Calculated properties

At the N12 level, SnTiBa2O6 in Fm-3m (remark: doubtful: the cell and its end members may not have kept one structure) shows an alloy formation enthalpy from the Pm-3m parent compounds BaSnO3 and BaTiO3 of -7.760 meV per atom.